{"compound": "Sb2SeTe2", "system": "sheet, +2.4% biaxial strain in its plane", "method": "r2SCAN", "ionization potential [eV]": 5.29}
{"compound": "HfSSe", "system": "2D slab", "method": "revTPSS", "ionization potential [eV]": 5.87}
{"compound": "Ga4Te2SeS", "system": "sheet, -1% uniaxial strain along a shortest lattice vector", "method": "PBEsol", "remark": "doubtful", "ionization potential [eV]": 5.44}
{"compound": "MoSSe", "system": "2D slab, ΔL/L0 = +1.5% along the in-plane direction orthogonal to a shortest lattice vector, other dimensions clamped", "method": "r2SCAN+rVV10", "remark": "doubtful", "ionization potential [eV]": 6.23}